crystal	symmetry	case	method	bulk modulus B [GPa]	experiment
rock salt lanthanum monotelluride	Fm-3m, No. 225	-	PBEsol	62	bulk modulus 60.6 GPa
ThOs2Ge2	I4/mmm	-	PBEsol	182	-
cubic NaNi2	Fd-3m, No. 227	-	PBEsol	99	-
antiperovskite Ca3SnO	-	-	SevenNet-l3i5 (machine-learned potential)	57	-
tetragonal CaMnZn	P4/nmm, No. 129	-	PET-OMat-S (machine-learned potential)	34	-
tetragonal PbSiS4	P-4m2, No. 115	-	LDA	37	-
hexagonal Zr3In2Ga3	P-6m2, No. 187	-	PET-OMat-S (machine-learned potential)	72	-
orthorhombic Y2TaNbO8	Pnc2, No. 30	-	MACE-MPA-0 (machine-learned potential)	159	-
rhombohedral TiMoN2	R-3m, No. 166	-	PET-OMat-S (machine-learned potential)	313	-
hexagonal AuAg3In2	P-6m2, No. 187	-	MACE-MPA-0 (machine-learned potential)	71	-
trigonal Rb2PdC2	P-3m1, No. 164	-	PBE	31	-
CsCl-type ScCu	-	-	r²SCAN	95	-
Fe2Co4InGe	R-3m	-	SevenNet-0 (machine-learned potential)	208	-
rhombohedral Li2HfMoO6	R-3, No. 148	-	SevenNet-l3i5 (machine-learned potential)	136	-
cubic nickel diarsenide (NiAs2)	Pa-3, No. 205	with the lattice vectors of PtAs2	SevenNet-0 (machine-learned potential)	63	-
SiGe	I-4m2	-	PBE	75	-
zinc blende mercury telluride	-	-	PBEsol	42	bulk modulus 44 GPa (zincblende)
hexagonal TaTiN2	P-6, No. 174	-	MACE-MPA-0 (machine-learned potential)	273	-
trigonal Mg2PCl	P3m1, No. 156	-	PET-MAD-S 1.6 (machine-learned potential)	54	-
trigonal VNb2CN2	P-3m1, No. 164	-	MACE-MPA-0 (machine-learned potential)	273	-
tetragonal CoAuPb4	I422, No. 97	-	MACE-MPA-0 (machine-learned potential)	60	-
Mg3Pt3As4	P-43m	-	PET-OMat-S (machine-learned potential)	80	-
trigonal CaPb2AsBi	P3m1, No. 156	-	PET-OMAD-S (machine-learned potential)	37	-
ScPb2SbO6	Fm-3m	-	SevenNet-0 (machine-learned potential)	146	-